Computed values

*Ru(CO)5 → *Ru(CO)4 + *CO on Ru(0001) (CO precoverage 7.5 nm⁻²), A = 1.59 nm² by harmonic transition-state theory on rev-vdW-DF2 (remark: this method missed its lab check on clean surfaces' barriers; the saddle has no imaginary mode on a rigid slab; may be too fast, as any rise to the separated fragments isn't counted) => log10 γ (reaction probability per gas-phase collision with the surface, no blocking by the layer, 300 °C) 0.0
reaction MoH2(EtCp)2* → MoH2(EtCp)* + (EtCp)* on Mo(110) precovered with 1.7 (EtCp) per nm², A = 1.75 nm² by harmonic transition-state theory on r²SCAN+rVV10//rev-vdW-DF2 (remark: the same calculation in rev-vdW-DF2 missed its lab check on clean surfaces' barriers; only an estimate, as no saddle converged; may be too fast, as any rise to the separated fragments isn't counted) => log10 γ (reaction probability per gas-phase collision with the surface, no blocking by the layer, 300 °C) 0.0
surface reaction (CH3)2NNH2_ads → CH3N(CH2)NH2_ads + H_ads on Ir(111) with 7.8 × 10¹⁴ cm⁻² of preadsorbed Cl, A = 1.03 nm² by harmonic transition-state theory on rev-vdW-DF2 (remark: this method missed its lab check on clean surfaces' barriers; the search may have missed a lower arrangement of the layer; any barrier to entering the layer is left out; may be too fast, as any rise to the separated fragments isn't counted) => log10 γ (reaction probability per gas-phase collision with the surface, no blocking by the layer, 300 °C) -1.6
surface reaction SiH2Cl2* → SiH2Cl* + Cl* on silicon-terminated NbSi2(10-12) precovered with 7.8 CH3/nm², A = 1.53 nm² by harmonic transition-state theory on r²SCAN+rVV10//rev-vdW-DF2 (remark: the same calculation in rev-vdW-DF2 missed its lab check on clean surfaces' barriers; the surface itself rearranges; the layer rearranges into a higher form than its reference, and a lower one may exist; may include a further rebuilding of the surface; any barrier to entering the layer is left out) => log10 γ (reaction probability per gas-phase collision with the surface, no blocking by the layer, 300 °C) -11.2
reaction Ni(dmap)2* → Ni(CH3N(CH3)CHCH(CH3)O)(dmap)* + H* on Ni/Si-terminated NiSi(111) precovered with 2.6 N(CH3)2 per nm², 1.54 nm² cell, dmap: 1-dimethylamino-2-propoxide by harmonic transition-state theory on RPBE//rev-vdW-DF2 (remark: the layer rearranges into a higher form than its reference, and a lower one may exist; any barrier to entering the layer is left out; may be too fast, as any rise to the separated fragments isn't counted) => log10 γ (reaction probability per gas-phase collision with the surface, no blocking by the layer, 300 °C) -29.9
dissociation step *RhCl(PF3)2 → *RhCl(PF3) + *PF3 on B/Rh(111) with 23.5 B atoms per nm² already on the surface, A = 1.57 nm² by harmonic transition-state theory on rev-vdW-DF2 (remark: this method missed its lab check on clean surfaces' barriers; the layer has a lower arrangement that the search missed; the barrier may be far too high, as the path may not begin at the reactant's lowest pose; the surface itself rearranges; the search may have missed a lower arrangement of the layer; may be too fast, as any rise to the separated fragments isn't counted) => log₁₀ of the surface reaction probability per collision from the gas phase at 300 °C 0.0
the reaction RuO4* → RuO3* + O* on Ru/Si-terminated CsCl-type RuSi(110) precovered with 14.4 Si per nm², 0.97 nm² cell by harmonic transition-state theory on r²SCAN+rVV10//rev-vdW-DF2 (remark: the same calculation in rev-vdW-DF2 missed its lab check on clean surfaces' barriers; the surface itself rearranges; the barrier may be far too high, as the top wasn't joined to the reactant; no saddle, as the path falls straight to the products; may be too fast, as any rise to the separated fragments isn't counted; further bonds break past the saddle) => log₁₀ of the surface reaction probability per collision from the gas phase at 300 °C 0.0
reaction HCl* → Cl* + H* on Al/Rh-terminated RhAl(110) precovered with 8.9 O per nm², A = 1.01 nm² by harmonic transition-state theory on optB88-vdW//rev-vdW-DF2 (remark: the same calculation in rev-vdW-DF2 missed its lab check on clean surfaces' barriers; the saddle has no imaginary mode on a rigid slab; the surface itself rearranges; may include a further rebuilding of the surface; any barrier to entering the layer is left out) => log10 γ (reaction probability per gas-phase collision with the surface, no blocking by the layer, 300 °C) -0.1
the reaction Cu(P(CH3)3)(Cp)* → Cu(P(CH3)3)* + (Cp)* on Al-terminated θ-CuAl2(001) precovered with 6.0 C2H5 per nm², 1.83 nm² cell by harmonic transition-state theory on RPBE//rev-vdW-DF2 (remark: the saddle has no imaginary mode on a rigid slab; the surface itself rearranges; the layer rearranges into a higher form than its reference, and a lower one may exist; the search may have missed a lower arrangement of the layer; getting through the layer probably has a higher barrier; may be too fast, as any rise to the separated fragments isn't counted) => log10 γ (reaction probability per gas-phase collision with the surface, no blocking by the layer, 300 °C) -49.3
Co(CH2CHCH2)(CO)3* → Co(CH2CHCH2)(CO)2* + CO* on the (100) face of CoSi, Co/Si-terminated, with 6.4 Cl nm⁻² preadsorbed, A = 1.56 nm² by harmonic transition-state theory on RPBE//rev-vdW-DF2 (remark: the barrier may be too high, as the path starts above the reactants' lowest state; the saddle has no imaginary mode on a rigid slab; the surface itself rearranges; the layer rearranges into a higher form than its reference, and a lower one may exist; may be too fast, as any rise to the separated fragments isn't counted) => log10 γ (reaction probability per gas-phase collision with the surface, no blocking by the layer, 300 °C) -37.3
surface reaction SiH2Cl2* → SiHCl2* + H* on silicon-terminated NiSi2(111) precovered with 1.7 PF3/nm², A = 1.15 nm² by harmonic transition-state theory on r²SCAN+rVV10//rev-vdW-DF2 (remark: the same calculation in rev-vdW-DF2 missed its lab check on clean surfaces' barriers) => log10 γ (reaction probability per gas-phase collision with the surface, no blocking by the layer, 300 °C) -4.7
reaction HI* → H* + I* on Al-terminated γ-TiAl(110) precovered with 7.3 I per nm², A = 1.37 nm² by harmonic transition-state theory on r²SCAN+rVV10//rev-vdW-DF2 (remark: the same calculation in rev-vdW-DF2 missed its lab check on clean surfaces' barriers; the layer has a lower arrangement that the search missed; the surface itself rearranges; counts from the reactant's rearranged layer; the search may have missed a lower arrangement of the layer; may include a further rebuilding of the surface; the slab's lower magnetic state isn't used) => log10 γ (reaction probability per gas-phase collision with the surface, no blocking by the layer, 300 °C) -3.5
the reaction AlI3* → AlI2* + I* on Al/Co-terminated CoAl(110) precovered with 6.6 Cl per nm², 0.91 nm² cell by harmonic transition-state theory on rev-vdW-DF2 (remark: this method missed its lab check on clean surfaces' barriers; the saddle has no imaginary mode on a rigid slab; the layer rearranges into a higher form than its reference, and a lower one may exist; any barrier to entering the layer is left out; may be too fast, as any rise to the separated fragments isn't counted) => log10 γ (reaction probability per gas-phase collision with the surface, no blocking by the layer, 300 °C) -0.3
F loss from WOF4* to give WOF3* and F* on the Si-terminated (112) facet of tetragonal-phase WSi2 already carrying 12.1 O adatoms per nm², A = 1.24 nm² by harmonic transition-state theory on RPBE//rev-vdW-DF2 (remark: the barrier may be too high, as the path starts above the reactants' lowest state; the surface itself rearranges; the layer rearranges into a higher form than its reference, and a lower one may exist; may include a further rebuilding of the surface; DFT didn't follow the whole path; an earlier saddle may be higher) => log10 γ (reaction probability per gas-phase collision with the surface, no blocking by the layer, 300 °C) -18.4
reaction Ni(EtCp)2* → Ni(cyclo[C(CHCH3)CHCHCHCH])(EtCp)* + H* on Al/Ni-terminated NiAl(110) precovered with 1.8 CH3CH(CH2)CH3 per nm², A = 1.64 nm² by harmonic transition-state theory on optB88-vdW//rev-vdW-DF2 (remark: the same calculation in rev-vdW-DF2 missed its lab check on clean surfaces' barriers; any barrier to entering the layer is left out; may be too fast, as any rise to the separated fragments isn't counted) => log10 γ (reaction probability per gas-phase collision with the surface, no blocking by the layer, 300 °C) -0.2
reaction Mo((CH3)3CN)2(N(CH3)2)2* → Mo(CH3C(CH2)(CH3)N)((CH3)3CN)(N(CH3)2)2* + H* on Si-terminated tetragonal MoSi2(112) precovered with 3.6 I per nm², A = 1.65 nm² by harmonic transition-state theory on rev-vdW-DF2 (remark: this method missed its lab check on clean surfaces' barriers; the barrier may be too high, as the path starts above the reactants' lowest state; any barrier to entering the layer is left out; may be too fast, as any rise to the separated fragments isn't counted) => log10 γ (reaction probability per gas-phase collision with the surface, no blocking by the layer, 300 °C) -5.3
the reaction SiH3CH3* → CH3* + SiH3* on Si-terminated MnP-type RhSi(011) (axes b < a < c) precovered with 10.1 F per nm², 1.58 nm² cell by harmonic transition-state theory on optB88-vdW//rev-vdW-DF2 (remark: the same calculation in rev-vdW-DF2 missed its lab check on clean surfaces' barriers; the layer has a lower arrangement that the search missed; the saddle has no imaginary mode on a rigid slab; the surface itself rearranges; counts from the reactant's rearranged layer; the top may be too high, as its layer is in a higher form than the reactant's; may include a further rebuilding of the surface) => log10 γ (reaction probability per gas-phase collision with the surface, no blocking by the layer, 300 °C) -13.2
the reaction Sc(Me-amd)Cp2* → Sc(Me-amd)(Cp)* + (Cp)* on Al/Sc-terminated Al3Sc(111) precovered with 2.5 CH3CH(CH2)CH3 per nm², 2.03 nm² cell, Me-amd: N,N'-dimethylacetamidinate by harmonic transition-state theory on optB88-vdW//rev-vdW-DF2 (remark: the same calculation in rev-vdW-DF2 missed its lab check on clean surfaces' barriers; the barrier may be far too high, as the path may not begin at the reactant's lowest pose; the barrier may be far too high, as the top wasn't joined to the reactant; any barrier to entering the layer is left out; no saddle, as the path falls straight to the products; may be too fast, as any rise to the separated fragments isn't counted) => log10 γ (reaction probability per gas-phase collision with the surface, no blocking by the layer, 300 °C) -4.4
dissociation of adsorbed CoH(PF3)4 into adsorbed Co(PF3)4 and H on the Co-covered, Si-terminated CoSi2(111) surface (6.1 Co nm⁻²), A = 1.49 nm² by harmonic transition-state theory on optB88-vdW//rev-vdW-DF2 (remark: the same calculation in rev-vdW-DF2 missed its lab check on clean surfaces' barriers; the barrier may be far too high, as the path may not begin at the reactant's lowest pose; the program warned about an electronic state; only an estimate, as no saddle converged; may be too fast, as any rise to the separated fragments isn't counted) => log₁₀ of the surface reaction probability per collision from the gas phase at 300 °C -0.1
the reaction Si2Cl6* → 2 SiCl3* on Si-terminated C54-TiSi2(111) precovered with 3.7 CH3CH(CH3)O per nm², 1.36 nm² cell by harmonic transition-state theory on rev-vdW-DF2 (remark: this method missed its lab check on clean surfaces' barriers; the barrier may be too high, as the path starts above the reactants' lowest state; the surface itself rearranges; the layer rearranges into a higher form than its reference, and a lower one may exist; only an estimate, as no saddle converged; may be too fast, as any rise to the separated fragments isn't counted) => log10 γ (reaction probability per gas-phase collision with the surface, no blocking by the layer, 300 °C) -15.8
the reaction MoCl5* → MoCl4* + Cl* on Si-terminated Mo3Si(110) precovered with 14.8 H per nm², 1.35 nm² cell by harmonic transition-state theory on optB88-vdW//rev-vdW-DF2 (remark: the same calculation in rev-vdW-DF2 missed its lab check on clean surfaces' barriers; the layer rearranges into a higher form than its reference, and a lower one may exist; a lower path, on which other bonds change too, may exist; any barrier to entering the layer is left out; may be too fast, as any rise to the separated fragments isn't counted) => log10 γ (reaction probability per gas-phase collision with the surface, no blocking by the layer, 300 °C) 0.0